Simulation summary

NASICON-type MnTi<sub>4</sub>P<sub>6</sub>O<sub>24</sub>, 300 K
functional: r2SCAN+U
heat-carrier mean free path (median): 3.9 nm
median heat-carrier speed: 2.7 km s⁻¹
median τ of heat-carrying phonons: 1.4 ps

olivine MnLiAsO<sub>4</sub>
functional: r2SCAN+U
1D u<sub>rms</sub>(Li) at 298 K: 0.150 Å
1D u<sub>rms</sub>(Mn) at 298 K: 0.085 Å
1D u<sub>rms</sub>(As) at 298 K: 0.074 Å
1D u<sub>rms</sub>(O) at 298 K: 0.098 Å

BiSr<sub>3</sub>As in #59
functional: r2SCAN+SOC
remark: The undoped crystal's own electrons and holes change the coefficient by 10 μV/K or more up to 10¹⁹ per cm³ at 900 K, and the second set's often at heavier doping and lower temperature too. Those values hang on the gap, and on giving electrons and holes the same relaxation time. r2SCAN usually makes a gap too narrow. HSE06 gives these bands a gap of 0.89 eV
Seebeck coefficient at zero doping and 600 K with 1/τ(E) ∝ DOS(E): -237 uV/K
Seebeck coefficient at zero doping and 900 K with 1/τ(E) ∝ DOS(E): -118 uV/K

CaTeO<sub>4</sub> in #60, 600 K
functional: r2SCAN meta-GGA
single-grain lattice thermal conductivity κ<sub>l</sub> (a axis, 100 nm grain): 2.0 W m-1 K-1
κ<sub>L</sub> ∥ b (within one 100 nm grain): 1.7 W m-1 K-1
lattice thermal conductivity along the c axis within a single 100 nm grain: 3.0 W m-1 K-1

Pb<sub>3</sub>AlF<sub>9</sub>·H<sub>2</sub>O in #2
functional: r2SCAN meta-GGA
electron Fröhlich coupling constant: 7.10
hole Fröhlich coupling constant: 24.8
mean energy of the longitudinal polar phonons: 38 meV

Sr<sub>3</sub>TeSe<sub>2</sub> in #164, free carriers (electrons)
functional: r2SCAN+SOC
thermopower S with 1e+18 carriers/cm³ at 300 K: -488 uV/K
thermopower S with 1e+19 carriers/cm³ at 300 K: -293 uV/K
thermopower S with 1e+20 carriers/cm³ at 300 K: -119 uV/K
thermopower S with 1e+21 carriers/cm³ at 300 K: -30 uV/K

pyrite-type GeN<sub>2</sub> in #205, hole carriers
functional: HSE06+SOC
thermopower S with 1e+18 carriers/cm³ at 600 K: 666 uV/K
thermopower S with 1e+19 carriers/cm³ at 600 K: 468 uV/K
thermopower S with 1e+20 carriers/cm³ at 600 K: 272 uV/K
thermopower S with 1e+21 carriers/cm³ at 600 K: 100 uV/K

ZnMnCr2O6 in R3, at 600 K
functional: r2SCAN+U
single-grain lattice thermal conductivity κ<sub>l</sub> (a axis, 100 nm grain): 4.3 W m-1 K-1
κ<sub>L</sub> ∥ b (within one 100 nm grain): 4.3 W m-1 K-1
lattice thermal conductivity along the c axis within a single 100 nm grain: 3.8 W m-1 K-1

MnLaO<sub>4</sub> in #141
functional: r2SCAN+U
1D u<sub>rms</sub>(La) at 298 K: 0.085 Å
1D u<sub>rms</sub>(Mn) at 298 K: 0.082 Å
1D u<sub>rms</sub>(O) at 298 K: 0.111 Å

NdAuIn in P-62m
functional: r2SCAN meta-GGA
intrinsic resistivity at 300 K: 45 μΩ·cm

MoGaScO<sub>6</sub> in #102
functional: r2SCAN meta-GGA
remark: signs depend on the cell's orientation
EO coefficient r33: 8.98 pm/V
EO coefficient r13: 1.78 pm/V
EO coefficient r51: -0.01 pm/V

PtMn<sub>2</sub>Se<sub>6</sub> in #12, 300 K
functional: r2SCAN+rVV10
heat-carrier mean free path (median): 79 nm
median heat-carrier speed: 2.1 km s⁻¹
median τ of heat-carrying phonons: 33 ps

BeLiBO<sub>3</sub> in #2, free carriers (electrons)
functional: HSE06+SOC
(PF/τ)_max (300 K): 3.5 ×10¹⁰ W/(m K² s)
(PF/τ)_max (600 K): 12 ×10¹⁰ W/(m K² s)
(PF/τ)_max (900 K): 23 ×10¹⁰ W/(m K² s)

SnMg<sub>4</sub>Si in #166
functional: r2SCAN meta-GGA
electronic contribution to the dielectric constant: 14.0
ionic part of the relative permittivity: 7.27
refractive index: 3.74
birefringence δ: 0.014
below-bandgap Fresnel reflectance: 0.335
clamped-ion polarisability: 27.3 Å³ per formula unit

RuLaBa<sub>2</sub>O<sub>6</sub> in #12, 300 K
functional: r2SCAN meta-GGA
cubic anharmonic force as a percentage of the harmonic force at classical thermal displacements: 15
100 × τ<sub>4ph</sub>⁻¹/τ<sub>total</sub>⁻¹ for heat-carrying modes: 19
tunnelling contribution as a percentage of thermal conductivity: 21

spinel Cu2GeO4 in I41/amd, Ge 3d core level, reference: germanium, in space group 227
functional: r2SCAN meta-GGA
binding energy relative to the valence band maximum: 29.29 eV
core-level ΔE<sub>b</sub>: -0.07 eV
core-level binding energy shift due to initial-state effects: -0.78 eV
final-state contribution to the core-level shift: 0.71 eV